{"compound": "In4YSrO8", "space_group": "R3m, #160", "method": "r²SCAN", "ρλ product along the least favorable axis [×10⁻¹⁶ Ω m²]": 57.1}
{"compound": "selenate jarosite KFe3Se2O14H6", "method": "r²SCAN+U shifted to the HSE06 gap", "refractive index for 589 nm light polarised normal to the c axis": 1.88, "real part of the refractive index for E ∥ c at 589 nm": 1.82}
{"compound": "C6H12N2S4", "space_group": "C2/m, #12", "method": "r²SCAN+SOC", "SOC-induced valence-band spin splitting [meV]": 0.00, "valence-band spin-splitting strength α_v [eV Å]": 0.00, "spin-splitting energy ΔE (CB) [meV]": 0.00, "spin-splitting coefficient α_CB [eV Å]": 0.00}
{"compound": "IrPtZn6", "space_group": "Pmm2", "method": "r²SCAN", "Re ε_r at 633 nm wavelength": -8.1, "absorptive part ε_2 of the complex permittivity for 633 nm light": 19}